hexagonal Y3PtAgAuIn3 (P-6, no. 174); r2SCAN; D(E_F) 0.35 per eV per atom
rhombohedral MgAgAu4Zn2 intermetallic (R-3m, no. 166); r2SCAN; D(E_F) 0.25 per eV per atom
monoclinic Th2Co intermetallic (C2/m, no. 12); r2SCAN; D(E_F) 0.89 per eV per atom
monoclinic gold tin germanide Au6Sn2Ge (C2/m, no. 12); r2SCAN; D(E_F) 0.35 per eV per atom
hexagonal NdZnTl intermetallic (P63/mmc, no. 194); r2SCAN; D(E_F) 0.40 per eV per atom
orthorhombic Ba2SbS3 (Immm, no. 71); r²SCAN+rVV10; D(E_F) 0.18 per eV per atom
tetragonal calcium indium germanide CaIn2Ge (P4/mmm, no. 123); r2SCAN; D(E_F) 0.42 per eV per atom
orthorhombic thallium copper fluoride TlCu4F7 (Immm, no. 71); r²SCAN+U; D(E_F) 0.38 per eV per atom
rhombohedral Hf2GaAl3 intermetallic (R-3m, no. 166); r2SCAN; D(E_F) 0.23 per eV per atom
orthorhombic Sc2CuSn6 intermetallic (Cmmm, no. 65); r2SCAN; D(E_F) 0.32 per eV per atom
tetragonal Mg4Pd5Bi intermetallic (P4/mmm, no. 123); r2SCAN; D(E_F) 0.36 per eV per atom
tetragonal iron titanium silicide Fe2TiSi (P4/mmm, no. 123); r2SCAN; D(E_F) 0.055 per eV per atom
tetragonal La2Sc2CSb2 (I4/mmm, no. 139); r2SCAN; D(E_F) 0.63 per eV per atom
orthorhombic Y3Sn5Bi2 intermetallic (Cmmm, no. 65); r²SCAN+rVV10; D(E_F) 0.42 per eV per atom
Y3RhAu2In3 (P-62m); r2SCAN; D(E_F) 0.54 per eV per atom
La2Rh6Sb (C2/m); r2SCAN; D(E_F) 0.91 per eV per atom
tetragonal gold indium telluride Au2InTe (P4/mmm, no. 123); r2SCAN; D(E_F) 0.37 per eV per atom
Ca4Sn5Ge2 (P2/m); r2SCAN; D(E_F) 0.36 per eV per atom
SrNiRh2Ga4 (R-3m); r2SCAN; D(E_F) 0.44 per eV per atom
tetragonal HfRh4 intermetallic (I4/m, no. 87); r2SCAN; D(E_F) 0.72 per eV per atom
Ba5Zn4In (P4/mmm); r2SCAN; D(E_F) 0.68 per eV per atom
tetragonal LaAgGa5 intermetallic (P4/mmm, no. 123); r2SCAN; D(E_F) 0.40 per eV per atom
Nb2RhGa (Pmmm); r2SCAN; D(E_F) 0.56 per eV per atom
orthorhombic Ti4Mo3Cu intermetallic (Pmmm, no. 47); r2SCAN; D(E_F) 0.99 per eV per atom
cubic EuCrAmSnO6 (F-43m, no. 216); r²SCAN+U; D(E_F) 1.00 per eV per atom
orthorhombic TbMgNi intermetallic (Cmcm, no. 63); r2SCAN; D(E_F) 0.64 per eV per atom
orthorhombic scandium platinum carbide Sc3PtC (Imma, no. 74); r2SCAN; D(E_F) 0.92 per eV per atom
orthorhombic Y2Rh2Zn intermetallic (Immm, no. 71); r2SCAN; D(E_F) 0.49 per eV per atom
HfV2Pd9 (P4/mmm); r2SCAN; D(E_F) 0.46 per eV per atom
Ta5V5Ge6 (Amm2); r2SCAN; D(E_F) 0.49 per eV per atom
hexagonal LaIr3Al2 intermetallic (P6/mmm, no. 191); r2SCAN; D(E_F) 0.58 per eV per atom
YZr2RhPt2Zn3 (Amm2); r2SCAN; D(E_F) 0.75 per eV per atom